{"formula": "freestanding ZrO₂ membrane with (101) faces and 8 cation layers, derived from the polar oIII polymorph (Pca2_1)", "case": "polar axis [001], NH₃-covered surfaces (3 NH₃/37 Å² each)", "xc": "one-shot HSE06 on r²SCAN+rVV10 orbitals and geometries", "remark": "not checked against measurements; includes the effect of the field from its faces' net charge; the bare film is only metastable; it may have no barrier to the lower form; only metastable", "reaction energy per NH₃ taken up by the bare film (negative if exothermic) [eV]": -0.863}
{"formula": "a free-standing (011) film of 6 cation layers cut from polar orthorhombic (Pca21) HfO2", "case": "polar axis c, with 1 × (F⁻ added on the positive face and O replaced by F on the negative face) per 37 Å² cell", "xc": "PBEsol on r²SCAN+rVV10 geometries", "remark": "not checked against measurements; the bare film is only metastable", "ΔE_rxn per surface charge pair for bare slab + HF → modified slab + H₂O [eV]": -4.087}
{"formula": "freestanding Hf₀.₅Zr₀.₅O₂ membrane with (112) faces and 8 cation layers, derived from the tetragonal P42/nmc polymorph", "case": "indices based on a 3.6 × 3.6 × 5.2 Å unit cell, layered Hf/Zr ordering, 1 adsorbed NH₃ per face, 37 Å² surface cell", "xc": "LDA on r²SCAN+rVV10 geometries", "remark": "not checked against measurements; it may have no barrier to the lower form; rough, as the bare film leaves this phase; only metastable", "reaction energy per NH₃ taken up by the bare film (negative if exothermic) [eV]": -1.297}